Computed values

crystal & symmetry & functional & result \\
\hline
LaIr2Ge & I41/amd & r²SCAN & modulus of rigidity 60.6 GPa; Young's modulus E 161 GPa; Poisson's coefficient ν 0.33; density ρ 12.5 g/cm³; bulk modulus (K) 159 GPa; universal anisotropy factor A_U 0.15 \\
intermetallic TaAu & P4/nmm, tetragonal & r²SCAN & ε″ (interband, 3 eV) 12; ε″ (interband, 5 eV) 12 \\